| Crystal | Space group | Theory | Result |
|---|---|---|---|
| TiU₂Na₃S₆ | C2/m, #12 | r2SCAN meta-GGA | mean Bader atomic volume of sodium 9.2 Å3; mean Bader atomic volume of uranium 20.3 Å3; mean Bader atomic volume of titanium 11.5 Å3; mean Bader atomic volume of sulfur 30.6 Å3 |
| Al₃Pd₂Sr | Cmcm, #63 | r2SCAN meta-GGA | interband part of Im ε(ω) at a photon energy of 0.5 eV 67; interband part of Im ε(ω) at a photon energy of 0.75 eV 52; interband part of Im ε(ω) at a photon energy of 1 eV 27; interband part of Im ε(ω) at a photon energy of 1.25 eV 17; interband part of Im ε(ω) at a photon energy of 1.5 eV 14; interband part of Im ε(ω) at a photon energy of 2 eV 14 |
| Be₁₂Cr | I4/mmm, #139 | r2SCAN meta-GGA | CIELAB lightness 74; CIE 1976 a* coordinate 3; yellowness (b*) -2; metric chroma C*ab 4 |
| YSc₃B₄O₁₂ | P1̄, #2 | r2SCAN meta-GGA | 4d orbital population per Y atom (occupied states) 1.1; mean energy of the filled yttrium 4d states measured from the valence band edge -3.13 eV; 3d orbital population per Sc atom (occupied states) 1.1; mean energy of the filled scandium 3d states measured from the valence band edge -2.94 eV; 2p orbital population per B atom (occupied states) 1.0; mean energy of the filled boron 2p states measured from the valence band edge -4.31 eV |
| Ga₁₂NiY₄ | Im3̄m, #229 | r2SCAN meta-GGA | wavelength of the reflectance dip 720 nm; dip reflectivity R_dip 62 % |
| CuMg₁₄Y | P6̄m2, #187 | r2SCAN meta-GGA | 4d orbital population per Y atom (occupied states) 3.2; Y 4d-band center vs. EF (occupied states) -1.13 eV; 3d orbital population per Cu atom (occupied states) 9.9; Cu 3d-band center vs. EF (occupied states) -2.71 eV |
| NaLiMnSe2 | P3m1 | r2SCAN meta-GGA | average Na Bader charge 0.86 e; average Li Bader charge 0.87 e; average Mn Bader charge 1.08 e; average Se Bader charge -1.40 e |
| TlNiOs2O8 | P-3 | r2SCAN+U | distance between the nearest osmium and oxygen atoms 1.75 Å; distance between the nearest nickel and oxygen atoms 2.02 Å; distance between the nearest thallium and oxygen atoms 3.07 Å |